Q: What does DFT (r2SCAN) give for Na3Li2PdBi2 (space group P-4m2)?
A: The volume per atom is 21.4 Å³/atom.

Q: What does DFT (r2SCAN) give for LaAuSi (space group I4$_1$md, tetragonal)?
A: The volume per atom is 23.4 Å³/atom.

Q: What does DFT (r2SCAN) give for K$_2$MgBeP$_2$ (space group Ibam, orthorhombic)?
A: The volume per atom is 22.2 Å³/atom.

Task: estimate the DFT (r2SCAN) result for TmMn6Ga2Sn4 (space group P6/mmm).
Answer: volume per atom 18.0 Å³/atom

Q: What does DFT (PBE) give for LaRhTe (space group Pnma, orthorhombic)?
A: The volume per atom is 24.8 Å³/atom.

Q: What does DFT (r2SCAN) give for U$_3$Os$_3$Pt$_2$Si (space group R3m, rhombohedral)?
A: The volume per atom is 17.6 Å³/atom.

Q: What does DFT (r2SCAN) give for GdNb3Mo2H4 (space group P4/mmm)?
A: The volume per atom is 12.4 Å³/atom.

Q: What does DFT (r2SCAN) give for PaOsB4 (space group Cmmm)?
A: The volume per atom is 10.4 Å³/atom.